Relaxed structures from a DFT study of the aqueous cleavage of the Si-Si bond of Si(SiH3)(OH)2-SiH3 (a cluster model of silicon) by HF with HCl; 3 further explicit waters, its parts already together

They can include metastable forms and fragments. Learned potentials proposed many of the starting structures.

The reactants' complex (1 Cl, 1 F, 16 H, 5 O and 3 Si atoms, singlet), relaxed in B3LYP-D4 in a continuum of water:
26
pbc="F F F"
O -1.632 -0.227 -0.941
Si -0.137 -0.144 -1.632
O 1.009 -0.96 -0.7
Si 0.679 2.062 -1.749
Si -0.341 -1.218 -3.715
F 0.396 -1.97 3.143
Cl -2.098 1.468 1.585
O 1.808 -0.352 1.713
O -1.862 -1.439 2.597
O 0.862 1.873 2.389
H -1.814 0.328 -0.14
H 1.526 -0.553 0.761
H 1.129 2.562 -0.424
H 1.831 2.11 -2.688
H -0.388 2.958 -2.265
H 0.967 -1.224 -4.421
H -1.336 -0.504 -4.558
H -0.791 -2.625 -3.529
H 1.008 -1.932 -0.718
H -0.602 -1.74 2.894
H 1.441 0.6 1.969
H 1.319 -1.009 2.294
H -2.172 -1.993 1.861
H -1.941 -0.499 2.278
H 1.234 2.601 1.865
H -0.095 1.827 2.13
